{"formula": "amorphous In-Ga oxide (In:Ga = 1:1)", "case": "O atom (bonded to 1 In and 1 Ga; to 1 In and 2 Ga without the defect; 2.92 Å from the defect) at an O vacancy holding two H (charge +2; as one H on metal and a hydroxyl; the missing O was bonded to 2 In and 1 Ga; nearest metals Ga at 1.8 Å, In at 2.3 Å, In at 2.9 Å, In at 3.7 Å and Ga at 3.7 Å)", "xc": "LAK on r2SCAN geometries", "remark": "such values missed their lab check; a learned potential made the glass", "¹⁷O quadrupolar coupling constant C_Q [MHz]": -4.91}
{"formula": "reaction RhCp(CO)2* → Rh(CO)2* + (Cp)* on Rh(211) precovered with 7.9 NH per nm²", "case": "1.78 nm² cell", "xc": "rev-vdW-DF2", "remark": "this method missed its lab check on clean surfaces' barriers; the clean surface's value is doubtful", "change in transition-state energy from the clean surface, with both energies relative to the gas [eV]": 2.55}
{"formula": "WO₂Cl₂ on the Si-terminated (112) surface of tetragonal WSi₂ bearing 4.8 CH₃ species per nm²", "case": "1.24 nm² cell", "xc": "optB88-vdW//rev-vdW-DF2", "remark": "a rough estimate, and no saddle", "E_pen through the adlayer (relative to the gas phase) [eV]": 0.22}
{"formula": "hexagonal boron nitride", "case": "Be_B–V_B pair, at the measured lattice, charge -1, spin 1/2, about C1 symmetry, nucleus: N with 1 B at 1.44 Å, 1 N at 1.59 Å and 1 Be at 1.75 Å, 2.66 Å from the atom with the most spin", "xc": "HSE06", "¹⁴N HFC principal value A_ii (lowest in magnitude) [MHz]": 13.3, "¹⁴N HFC principal value A_ii (second largest in magnitude) [MHz]": 13.4, "principal ¹⁴N hyperfine coupling constant of largest magnitude [MHz]": 19.4, "core-polarization contribution to the ¹⁴N isotropic hyperfine coupling constant [MHz]": -1.64}
{"formula": "Re", "sg": "P63/mmc", "case": "dissolved Mn", "xc": "r2SCAN", "remark": "this method missed its lab check on differences between solutes", "equilibrium activation energy for diffusion by the vacancy mechanism, relative to its most stable site [eV]": 4.79}
{"formula": "near-interfacial O_i defect in the SiO₂-on-4H-SiC(11-20) structure", "case": "1.7 Å into the 4H-SiC from interface 2, bonded to 3 Si at charge +2, bonded to 1 C + 1 Si at charge -2", "xc": "HSE06", "remark": "one site in one model; a metastable level; includes a wider rearrangement of the stack; the defect moves or rebonds away from this site; not converged with the cell's size; this method missed its lab check", "optical charge-transition level from charge +2 to +1, relative to the 4H-SiC VBM [eV]": 2.24, "lattice relaxation energy following the vertical +2 → +1 transition [eV]": 0.78, "optical charge-transition level from charge +1 to +2, relative to the 4H-SiC VBM [eV]": 0.57, "lattice relaxation energy following the vertical +1 → +2 transition [eV]": 0.90, "configuration coordinate displacement ΔQ for the +2/+1 transition [amu^½ Å]": 2.8}
{"formula": "zircon-type ZrSiO₄", "case": "Y_Zr–V_O pair, charge 0, spin 1/2, about Cs symmetry, nucleus: Zr with 7 O at 2.08 to 2.25 Å, 3.14 Å from the atom with the most spin", "xc": "HSE06", "remark": "this charge is never the stable one", "⁹¹Zr quadrupole coupling constant C_Q [MHz]": -46.1, "asymmetry parameter η": 0.12, "atomic spin population (Voronoi partitioning) [electrons]": 0.047, "l = 0 projected spin population in the atom's PAW sphere [electrons]": 0.001, "p-orbital spin population in the atom's PAW sphere [electrons]": 0.001, "d-orbital spin population in the atom's PAW sphere [electrons]": 0.016}
{"formula": "HfZrO4", "sg": "Pc", "case": "Sc on Hf's site next to a vacancy of O, polar orthorhombic phase, Hf and Zr in alternate (001) planes, charge 0, spin 1/2, on the O site with 2 Hf and 1 Zr at a mean 2.11 Å, about C1 symmetry, nucleus: Hf with 6 O at 2.02 to 2.22 Å, 3.61 Å from the atom with the most spin", "xc": "DD-PBE0 on HSE06 geometries", "atomic spin population (Voronoi partitioning) [electrons]": 0.153}
{"formula": "amorphous Ga-Zn oxide (Ga:Zn = 1:5)", "case": "O atom (bonded to 4 Zn; to 3 Zn without the defect; 2.79 Å from the defect) at interstitial H (charge -1; as H on metal; nearest metals Zn at 1.6 Å, Zn at 1.7 Å, Ga at 3.3 Å, Zn at 3.4 Å and Zn at 3.5 Å)", "xc": "r2SCAN", "remark": "such values missed their lab check; a learned potential made the glass; usually not the lowest form at this charge; includes a lasting rearrangement of the glass", "¹⁷O quadrupolar coupling constant C_Q [MHz]": 1.38, "electric field gradient asymmetry parameter": 0.71}
{"formula": "Al7BN8", "sg": "Cm", "case": "interstitial Si, an ordered alloy", "xc": "HSE06", "remark": "a lower state may be missing; this method missed its lab check", "lowest thermodynamically stable charge state [e]": -2}
{"formula": "an O vacancy near the interface of HfO2/SiO2 on Si(110)", "case": "0.5 Å into the amorphous SiO2 from interface 1, the upper (110) face of Si against SiO2, total charge +1, reaction: among the atoms of Si-H-Si, a step that breaks Si-H and forms Si-Si and O-H", "xc": "r2SCAN", "remark": "one path at one site in one model; a more direct path may be much lower; more than one step, with one saddle converged; the products have a lower arrangement; not checked against measurements", "reverse barrier [eV]": 1.12}
{"formula": "cubic yttrium oxide", "sg": "Ia-3", "case": "Al_Y–Si_Y pair, charge 0, spin 1/2, on the Y site with 6 O at a mean 2.28 Å and the Y site with 6 O at a mean 2.28 Å, about C1 symmetry, nucleus: O with 4 Y at 2.23 to 2.29 Å, 4.26 Å from the atom with the most spin", "xc": "HSE06", "remark": "this charge is never the stable one", "smallest-magnitude principal value of the ¹⁷O hyperfine tensor [MHz]": -13.5, "¹⁷O HFC principal value A_ii (second largest in magnitude) [MHz]": -14.2, "¹⁷O principal hyperfine coupling constant (largest in magnitude) [MHz]": -24.0, "core-polarization contribution to the ¹⁷O isotropic hyperfine coupling constant [MHz]": 2.00}
{"formula": "gas-phase dissociative electron attachment e⁻ + Nb(O)HEt2 → Nb(O)Et2⁻ (rearranged) + H", "xc": "CCSD(T)//ωB97X-D3(BJ)", "remark": "not checked against measurements; some of this molecule's thresholds have a large triples correction; a ground state's spin is unsure", "0 K thermochemical threshold energy [eV]": 2.23}
{"formula": "isolated Cu adatom at the B-type step (triangular microfacet) on Zr(0001)", "xc": "PBEsol", "remark": "the same calculation in r2SCAN+rVV10 missed its lab check on barriers", "hop barrier on the terrace at the top of the step [eV]": 0.040, "diffusion barrier for hopping along the lower step edge [eV]": 0.215, "activation energy for hopping down over the step edge, starting at the upper edge [eV]": 0.789, "ES barrier for descent by hopping, E_saddle(step) − E_saddle(terrace) [eV]": 0.792, "E_a for step descent by exchange (initial state at the upper step edge) [eV]": 0.251, "Schwoebel barrier for exchange at the step edge (descent saddle less terrace saddle) [eV]": 0.254}
{"formula": "one H atom on a free-standing trigonal-prismatic (1H) MoS₂ monolayer with one upper-plane S atom exchanged for O", "case": "where it lands from above", "xc": "r2SCAN+rVV10", "height above the sheet's mid-plane [Å]": 2.11, "atoms-in-molecules (Bader) charge of the hydrogen atom [e]": 0.68, "site-projected magnetic moment of H inside its PAW sphere [Bohr magnetons]": 0.00, "distance from the guest H to the nearest O atom in the sheet [Å]": 0.97, "maximal single-atom displacement in the host sheet [Å]": 0.11, "total magnetic moment μ_tot (spin contribution) [Bohr magnetons]": 1}
{"formula": "an extra Ir atom in organosilicate glass (SiCOH) with CH2 as a quarter of its bridges", "case": "charge 0, mean over cells", "xc": "r2SCAN+rVV10 on r2SCAN geometries", "remark": "not checked against measurements; the glass is a bond-switching model; a saddle is unconfirmed; a lower path may be missing", "activation barrier for moving 10 Å from the ground-state site [eV]": 3.30}
{"formula": "reaction AlH(CH3)2* → AlH(CH3)* + CH3* on Al-terminated γ-TiAl(110) precovered with 10.2 CH3 per nm²", "case": "1.37 nm² cell", "xc": "harmonic transition-state theory on optB88-vdW//rev-vdW-DF2", "remark": "the same calculation in rev-vdW-DF2 missed its lab check on clean surfaces' barriers; the surface itself rearranges; an adsorbed state may be short-lived; it may split as it lands; the layer has a lower arrangement that the search missed; the layer rearranges into a higher form than its reference, and a lower one may exist; may include a further rebuilding of the surface; may be too fast, as any rise to the separated fragments isn't counted", "log10 of the forward rate coefficient in s⁻¹ at 200 °C": -21.8, "log10 of the forward rate coefficient in s⁻¹ at 300 °C": -16.1, "log10 of the forward rate coefficient in s⁻¹ at 400 °C": -12.1}
{"formula": "interstitial Ir in amorphous ZrSiO₄", "case": "Fermi level at mid-gap", "xc": "r2SCAN+rVV10 on r2SCAN geometries", "remark": "not checked against measurements; a learned potential made the glass", "ground-state charge state [e]": 1}
{"formula": "oxygen vacancy (V_O) in the vicinity of the SiO₂/Ge(001) interface", "case": "0.5 Å into the amorphous SiO2 from interface 1, total charge +1, reaction: Si-H-Ge → Si-Ge + H on a nearby anion", "xc": "HSE06", "remark": "one path at one site in one model; the products have a lower arrangement; not checked against measurements", "reverse barrier [eV]": 1.86, "E_FS − E_IS [eV]": -0.15}
{"formula": "F2 adsorbed on bare GaAs(110)", "case": "coverage 0.74 per nm², reacted: split into F (on As) and F (on Ga), 1 F-F bond opened", "xc": "ωB97M-V//r2SCAN+rVV10", "remark": "the same calculation in r2SCAN+rVV10 missed its lab check", "ΔE_ads, reactive, from the gas phase (exothermic < 0) [eV]": -6.21}
{"formula": "WF6 adsorbed on bare TiC(100)", "case": "coverage 0.82 per nm², intact", "xc": "r2SCAN+rVV10", "remark": "at best metastable, as a reacted form is lower in r2SCAN+rVV10", "Q_Bader(adsorbate), net [e]": -0.92, "adsorption-induced work function change [eV]": 1.23}
{"formula": "Al-doped, O-deficient tetragonal ZrO₂ (P42/nmc) with Al on 12.5% of cation sites and compensating vacancies on 3.12% of O sites", "case": "clamped to the polar phase's (001) plane at -2% biaxial strain, in its own lowest orientation, one quasi-random Zr28Al4O62 cell", "xc": "HSE06 on r2SCAN+rVV10 geometries", "remark": "not checked against measurements; the tetragonal cell is distorted, and is tetragonal only on average", "theoretical band-gap energy (counting any defect levels) [eV]": 5.41}
{"formula": "monoclinic β-Ga₂O₃ (C2/m) with 8.33% of the Ga atoms replaced by V (3.2×10²¹ cm⁻³)", "case": "periodic array of neutral dopants, site beside 6 O, at the undoped r2SCAN lattice, no spin-orbit coupling", "xc": "LAK on r2SCAN geometries", "remark": "not checked against measurements; one dopant per cell can't show mixed charge states", "host-band free-carrier count per dopant": 0.00}
{"formula": "reaction Ti(CH3)2Cp2(g) + 1/2 Si2Cl6(g) + 11/2 H2(g) → TiSi(s) + 6 C2H4(g) + 3 HCl(g)", "xc": "ωB97M(2) with measured sublimation enthalpies and rev-vdW-DF2's formation energy of the solid", "remark": "the same calculation in ωB97M-V missed its lab check", "enthalpy change of the reaction at 298 K [eV]": 3.29}